Simulation summary

Formula  Symmetry  Case  Method  Remark  Result  experiment
GaMg2Ge  C2  -  PBEsol  -  density of states within about 0.4 eV of the Fermi energy 0.232 states/eV per atom; maximum phonon frequency at Γ (simulation cell) 278.9 cm⁻¹  -
NiMnHf2  Immm  -  r2SCAN  -  density of states within about 0.4 eV of the Fermi energy 0.772 states/eV per atom; maximum phonon frequency at Γ (simulation cell) 228.4 cm⁻¹  -
AuBaGe3  I4mm  -  PBEsol  -  density of states within about 0.4 eV of the Fermi energy 0.264 states/eV per atom; VRH shear modulus G 36.44 GPa; Hill Young's modulus EH 93.72 GPa; elastic stiffness coefficient c11 110.0 GPa; elastic stiffness coefficient c12 62.61 GPa; elastic stiffness coefficient c13 49.73 GPa  -
LaSn3P4  Pm-3m  -  HSE06  doubtful  density of states within about 0.4 eV of the Fermi energy 0.279 states/eV per atom  -
Ru2LaGe2N  Fmmm  -  PBEsol  -  density of states within about 0.4 eV of the Fermi energy 0.575 states/eV per atom; maximum phonon frequency at Γ (simulation cell) 809.2 cm⁻¹  -
manganese disulphide  Pa-3  -  r²SCAN+rVV10  -  density of states within about 0.4 eV of the Fermi energy 0.288 states/eV per atom; spin polarization P close to the Fermi level -98.08 %; highest spin magnetic moment among all atomic sites 1.134 Bohr magnetons  MnS2 (pyrite, Pa-3): ordered moment = 5 μB (for Mn)
PdWTi2  Immm  -  optPBE-vdW  -  density of states within about 0.4 eV of the Fermi energy 0.601 states/eV per atom  -
In2AlPd9  Immm  +2.4% isotropic strain within the (001) plane  r2SCAN  -  density of states within about 0.4 eV of the Fermi energy 0.486 states/eV per atom; strain energy Es 7.824 meV per atom; half-trace of the in-plane stress tensor (compression negative) 3.062 GPa  -
ZnNiCoTi  F222  -  LDA  doubtful: the average over energy may be far from the value at the Fermi level itself, and can even change the other way  density of states within about 0.4 eV of the Fermi energy 0.535 states/eV per atom  -
Hf2SbAsBi2  P4mm  -  optB88-vdW  doubtful  density of states within about 0.4 eV of the Fermi energy 0.312 states/eV per atom  -
LaYBi2  C2/m  -  r2SCAN  -  density of states within about 0.4 eV of the Fermi energy 0.123 states/eV per atom  -
AgPtSrGe2  F222  -  HSE06  -  density of states within about 0.4 eV of the Fermi energy 0.374 states/eV per atom; maximum phonon frequency at Γ (simulation cell) 200.6 cm⁻¹  -
Cu2GeSeTe2  Cmc21  -  LDA  -  density of states within about 0.4 eV of the Fermi energy 0.344 states/eV per atom  -
L10 IrMn  P4/mmm  +2.25% uniaxial strain along [001], other dimensions held  PBEsol  -  density of states within about 0.4 eV of the Fermi energy 1.028 states/eV per atom; maximum phonon frequency at Γ (simulation cell) 273.1 cm⁻¹; highest spin magnetic moment among all atomic sites 2.106 Bohr magnetons; strain energy Es 8.898 meV per atom; stress along the uniaxial loading direction (positive for tension) 9.495 GPa  -
InMnSn  P4/nmm  -  PBEsol  -  density of states within about 0.4 eV of the Fermi energy 0.630 states/eV per atom; spin polarization P close to the Fermi level -21.00 %; highest spin magnetic moment among all atomic sites 3.046 Bohr magnetons  -
Zn3Pd6Mo2Cr  Cmmm  -  r2SCAN  not the ground state  density of states within about 0.4 eV of the Fermi energy 0.523 states/eV per atom; spin polarization P close to the Fermi level 27.29 %; highest spin magnetic moment among all atomic sites 3.510 Bohr magnetons  -
Al3RhTa2  P63/mmc  -  HSE06  -  density of states within about 0.4 eV of the Fermi energy 0.433 states/eV per atom; VRH shear modulus G 115.8 GPa; Hill Young's modulus EH 289.0 GPa; elastic stiffness coefficient c11 326.8 GPa; elastic stiffness coefficient c12 105.5 GPa; elastic stiffness coefficient c13 124.4 GPa  -
ZrSc2Ba3O9  P-3m1  -  r2SCAN  -  density of states within about 0.4 eV of the Fermi energy 0.803 states/eV per atom  -
Ba2SrCa  Imm2  -  optB88-vdW  -  density of states within about 0.4 eV of the Fermi energy 1.402 states/eV per atom  -
Mo3As2P  R32  -  r2SCAN  -  density of states within about 0.4 eV of the Fermi energy 0.435 states/eV per atom; VRH shear modulus G 123.3 GPa; Hill Young's modulus EH 308.4 GPa; maximum phonon frequency at Γ (simulation cell) 359.2 cm⁻¹; energy of mixing ΔE_mix (reference states: MoP and MoAs, both in space group P-6m2) 17.61 meV per atom; νH 0.251  -
Mo4S7Te  R3m  -  vdW-DF3-opt1  -  density of states within about 0.4 eV of the Fermi energy 0.598 states/eV per atom  -
TaZrHf2Se2Te6  P1  -  LDA  -  density of states within about 0.4 eV of the Fermi energy 0.419 states/eV per atom  -
V2Mn  I41/amd  -  AM05  -  density of states within about 0.4 eV of the Fermi energy 1.080 states/eV per atom; spin polarization P close to the Fermi level 4.18 %; highest spin magnetic moment among all atomic sites 2.301 Bohr magnetons  -
NiPtZr4  P4/mmm  -  HSE06  -  density of states within about 0.4 eV of the Fermi energy 0.530 states/eV per atom  -
SnAu  P2/m  -  PBEsol  -  density of states within about 0.4 eV of the Fermi energy 0.401 states/eV per atom  -
WTe3Se8  R-3m  at 4 GPa  rev-vdW-DF2  -  density of states within about 0.4 eV of the Fermi energy 0.413 states/eV per atom  -
CrRh4CuGa2  P4/mmm  at 7.5 GPa  r2SCAN  -  density of states within about 0.4 eV of the Fermi energy 0.468 states/eV per atom; maximum phonon frequency at Γ (simulation cell) 294.2 cm⁻¹; highest spin magnetic moment among all atomic sites 2.624 Bohr magnetons  -
Ni2W3Ta  Fmm2  -  HSE06  -  density of states within about 0.4 eV of the Fermi energy 0.594 states/eV per atom; maximum phonon frequency at Γ (simulation cell) 362.5 cm⁻¹; energy of mixing ΔE_mix (reference states: W2Ni and Ta2Ni, both in space group I4/mcm) -14.47 meV per atom  -
MoNb7Ti4  I4/mmm  -  LDA  -  density of states within about 0.4 eV of the Fermi energy 1.530 states/eV per atom  -
AlB2-type yttrium diboride  -  -  LDA  -  density of states within about 0.4 eV of the Fermi energy 0.367 states/eV per atom; polarization-averaged intraband plasma energy 5.304 eV; bare in-plane plasma frequency ωp,ab 5.535 eV; ωp ∥ c 4.809 eV; (ρλ)_avg over directions 11.03 10⁻¹⁶ Ω m²; product of resistivity and electron mean free path in the ab plane 9.943 10⁻¹⁶ Ω m²  -
Nb3CuAu2Zn6  Cmmm  -  optB88-vdW  -  density of states within about 0.4 eV of the Fermi energy 0.411 states/eV per atom  -
niobium monoselenide  P-6m2  -  rev-vdW-DF2  -  density of states within about 0.4 eV of the Fermi energy 0.715 states/eV per atom  -